Calculated properties

| crystal | space group | functional | mean density of states in a window of roughly ±0.2 eV centred on EF [states/eV per atom] |
|---|---|---|---|
| TaP | P-6m2, hexagonal | RPBE | 0.145 |